Within r²SCAN+rVV10, the band of the torsion of OH bonded to Si (one mode per cell) at the reacting site after the step Hf-O-H* + HfCl4 → Hf-O-HfCl3* + HCl (earlier: HfCl4 binds at O-H and loses Cl as HCl, then H2O replaces the grafted group's Cl with OH, releasing HCl (three times)) on α-cristobalite SiO2(101) slab bearing 4.9 single silanols (≡Si-OH) per square nanometer of surface (supercell cross-section 1.6 nm²) (remark: not checked against measurements; the product may have lower forms; less sure, as it couples to atoms that were held) is found to have an infrared intensity (per cell, field normal to the surface) of 0.8 km/mol.